Computed values

NaNiInCl₆ [P3̄1c, no. 163]
functional: r2SCAN+U
calculated band gap: 3.60 eV